[DFT-PBEsol] orthorhombic InScMgS4 (space group Imma), As on the S site (next to 1 In, 2 Mg and 1 Sc), substituted fraction x = 1/16 (remark: doubtful): ΔE_sub = 2.73 eV
[DFT-PBEsol] rhombohedral Li2HCl (space group R-3m) (remark: without LO-TO splitting): maximum zone-center phonon frequency (no LO-TO splitting) = 752 1/cm
[vdW-DF2] rhombohedral Zn2CdS3 (11-20) (space group R3m), 5.8 Å thick film (remark: doubtful: it includes the strain energy of another functional's geometry): surface energy γ = 0.43 J/m2
[rev-vdW-DF2] hexagonal SnTaSe2 (11-20) (space group P6_3/mmc), 6.8 Å thick film (remark: doubtful: it includes the strain energy of another functional's geometry): surface energy γ = 1.00 J/m2